DFT results

crystal	space group	system	measured	functional	result
tetragonal MnFePt₂	No. 119	uniaxial strain ε = -1.5% along [001]	-	GGA-PBEsol	DOS near EF (about ±0.2 eV) 0.748 states/eV per atom; average Fermi velocity 3.004 10⁵ m/s; spin polarization P close to the Fermi level 55.30 %; highest spin moment of any atom 3.353 Bohr magnetons
monoclinic HfTi₃Si₄	No. 6	biaxial ε∥ = -4.5%, (001) plane	-	GGA-PBE	DOS near EF (about ±0.2 eV) 0.335 states/eV per atom; strain energy Es 57.43 meV per atom; average in-plane stress (σxx + σyy)/2 (tensile > 0) -13.38 GPa
δ-WN	P-6m2	-	WN (phase not stated): Young's modulus 390 GPa (single crystal)	GGA-PBEsol	DOS near EF (about ±0.2 eV) 0.503 states/eV per atom; average Fermi velocity 7.194 10⁵ m/s; Voigt–Reuss–Hill shear modulus 182.8 GPa; Young's modulus E in the Hill approximation 477.0 GPa; elastic stiffness constant C11 693.1 GPa; elastic stiffness constant C12 206.9 GPa
monoclinic Ti₃NiSi₄	No. 6	-	-	GGA-PBEsol	DOS near EF (about ±0.2 eV) 0.484 states/eV per atom